GaN (gallium nitride), aluminum–lithium defect pair (Al_Ga–Li_Ga), charge -1, spin 1/2, about C1 symmetry, nucleus: Ga with 4 N at 1.93 to 1.97 Å, 1.94 Å from the atom with the most spin | HSE | ⁶⁹Ga quadrupole coupling constant: 15.8 MHz | quadrupolar asymmetry parameter ηQ: 0.28 | N↑ − N↓ in the atom's Voronoi cell: -0.006 electrons | Ns↑ − Ns↓ in the atom's PAW sphere: -0.005 electrons | atomic p spin population ρp (PAW sphere): -0.011 electrons | integrated d spin density inside the atomic PAW sphere: 0.008 electrons
β-gallium oxide (C2/m, monoclinic), oxygen divacancy (V_O–V_O), charge +1, spin 1/2, on the O site with 3 Ga at a mean 1.91 Å and the O site with 3 Ga at a mean 1.87 Å, about C1 symmetry, nucleus: Ga with 5 O at 1.91 to 2.04 Å, 3.34 Å from the atom with the most spin | r²SCAN on HSE06 geometries (remark: this charge is never the stable one) | ⁶⁹Ga quadrupole coupling constant: 28.8 MHz | N↑ − N↓ in the atom's Voronoi cell: 0.098 electrons